Computed values

According to DFT (r2SCAN), VNi2B4 (Immm) has a C11 of 568 GPa, a C12 of 162 GPa, a C13 of 150 GPa, a C22 of 457 GPa, a C23 of 153 GPa and a C33 of 599 GPa.
According to DFT (r2SCAN), K3CuF7 (P4/mbm) has a number of electrons in occupied 3p states per K atom of 6.0, a K 3p-band center vs. EF (occupied states) of -10.06 eV, a number of electrons in occupied 3d states per Cu atom of 8.6, a Cu 3d-band center vs. EF (occupied states) of -4.53 eV, a number of electrons in occupied 2p states per F atom of 5.6 and a F 2p-band center vs. EF (occupied states) of -2.17 eV.
According to DFT (r2SCAN), Nb3VSe6 (P6322) has a G-modulus of 62.3 GPa, a modulus of elasticity of 149 GPa, a lateral contraction ratio ν of 0.19, a ρ of 6.56 g/cc, a bulk modulus of elasticity of 80.3 GPa and an elastic anisotropy index Aᵁ of 0.08.
According to r2SCAN+rVV10, AgCdCl4 (P21/c) has an energy above hull (E_hull) of 17 meV atom⁻¹, an E_coh of 2.61 eV/atom and a ρ of 4.18 g/cc.
According to DFT (r2SCAN), Sc5MgAl3 (P63/mcm) has a mean atomic volume of 21.0 Å^3/atom.
According to DFT (r2SCAN), CuIn4SnS8 (R3m) has an imaginary part of the dielectric constant due to interband transitions at 3 eV of 4.1 and an imaginary part of the dielectric constant due to interband transitions at 5 eV of 9.6.
At the r2SCAN+rVV10 shifted to the HSE06 gap level, Hg3SiSe2F6 (P-3m1) shows a refractive index perpendicular to the c axis at 589 nm of 2.23 and a refractive index nc at 589 nm of 2.12.
At the DFT (r2SCAN) level, Er3CoGaS7 (P63) shows a Bader partial charge averaged over Er sites of 2.00 e, a Bader partial charge averaged over Co sites of 0.94 e, a Bader partial charge averaged over Ga sites of 1.33 e and a Bader partial charge averaged over S sites of -1.18 e.